DFT results

When an ordered monolayer of the thiol C6HF5S (R-SH → RS* + ½ H2, R = pentafluorophenyl) on clean tantalum (110) surface (4.35 molecules/nm², 2 per cell) is calculated with rev-vdW-DF2 (remark: this kind of calculation missed its lab check; such changes were mostly too negative), the work-function modification Δϕ due to the coating is -0.23 eV. We ran DFT (r2SCAN) on the complex formed by the hydrogen interstitial and substitutional strontium on the hafnium site in HfO$_2$ (hafnium(IV) oxide) [Pca2$_1$] (charge -1, C1 symmetry, local vibrational mode: the highest of 3, mainly a stretch of O-H) (remark: the structure may be metastable in r2SCAN) and found that its H→D isotope shift of the defect's harmonic vibrational frequency is -977.1 cm⁻¹, its harmonic isotopic frequency ratio ω_H/ω$_D$ (D substituted for the H atom of the defect) is 1.375 and its Δω$_{harm}$ (¹⁶O → ¹⁸O at an O site 0.97 Å from the defect H) is -11.4 cm⁻¹.